Calculated properties

With PET-OMAD-S (machine-learned potential), we obtain for AuGa2PSe2 (space group I-4m2) a bulk elastic modulus of 70 GPa.
With BEEF-vdW, we obtain for Hf3Co2NiSi3 (space group P3m1) a density of states within about 0.2 eV of the Fermi energy of 0.317 states/eV per atom.
Calculations on monoclinic SbIn<sub>3</sub>S<sub>6</sub> (space group P2<sub>1</sub>/m) with DFT (r2SCAN) yield a theoretical min. direct gap of 1.892 eV.
Calculations on trigonal Ge<sub>3</sub>S<sub>5</sub>Te (space group P3m1) with hybrid DFT (HSE06) yield a theoretical band gap E<sub>g</sub> of 0.00 eV.
Calculations on tetragonal RuCo<sub>4</sub>Al<sub>5</sub> (space group P4/mmm) with DFT (r2SCAN) yield a volume of 11.7 Å3/atom.
Calculations on tetragonal RuPdSi (space group P4/nmm) (cell parameters taken from CoPdSi) with DFT (r2SCAN) yield a density of states within about 0.2 eV of the Fermi energy of 0.881 states/eV per atom.
With DFT (PBEsol), we obtain for monoclinic SrCaO<sub>4</sub> (space group C2/m) an effective mass of electrons of 0.73 m₀.
Calculations on tetragonal ZrMnGe (space group I4/mmm) (uniaxially strained by +2.25% along [001], zero transverse strain) with BEEF-vdW yield a theoretical band gap E<sub>g</sub> of 0.00 eV.
Calculations on C10H14MgN4O8 (space group P-1) (-1.5% biaxial strain in the (001) plane) with CAM-B3LYP yield a theoretical band gap E<sub>g</sub> of 8.05 eV.
Calculations on tetragonal V<sub>7</sub>Cu (space group I4/mmm) with DFT (r2SCAN) yield a volume of 13.1 Å3/atom.
With DFT (PBEsol), we obtain for RbPrSe2 (space group R-3m) (at 1 GPa) a ΔV/V<sub>0</sub> of -2.657 %.
Calculations on Mn3Ge (space group Pm-3n) with DFT (PBEsol) (remark: doubtful) yield a net magnetization of 0.50 Bohr magnetons per atom. Experimentally, Mn3Ge (D0_22, I4/mmm) has a saturation moment per atom of 0.23 μB (298 K, composition Mn3.4Ge).
Calculations on tetragonal V<sub>4</sub>FeZn (space group P4/mmm) with DFT (PBEsol) yield a density of states within about 0.2 eV of the Fermi energy of 1.027 states/eV per atom, a max. atomic spin moment m<sub>s</sub> of 0.459 μ_B and a spin polarization around the Fermi energy of 12.48 %.
Calculations on monoclinic Li<sub>2</sub>Sn<sub>3</sub>GeTe<sub>6</sub> (space group C2/m) with DFT (PBEsol) yield a theoretical band gap E<sub>g</sub> of 0.00 eV.
With DFT (PBEsol), we obtain for tetragonal TiMoRu<sub>2</sub> (space group P4/mmm) a ΔH<sub>f</sub> of -0.26 eV/atom.
With hybrid DFT (HSE06), we obtain for rhombohedral Ge<sub>7</sub>S<sub>2</sub>SeTe<sub>4</sub> (space group R3m) a theoretical band gap E<sub>g</sub> of 0.44 eV.